DFT results

Calculations on CoPdPt3Ni4 (space group Fmm2) with DFT (PBEsol) yield a density of states within about 0.4 eV of the Fermi level of 1.383 states/eV per atom, a spin polarisation near the Fermi level of -53.16 %, a largest spin moment on one atom of 1.915 μB and an energy of mixing from CoPt4Ni4 and CoPd4Ni4 in the I4/mmm structure of -4.104 meV/atom.
Calculations on Bi₈S₉O₃ (space group P1) with BLYP+D3(BJ) (remark: doubtful: it includes the strain energy of another functional's geometry) yield an energy of mixing from Bi2O3 and Bi2S3 in the P31c structure of 38.03 meV/atom.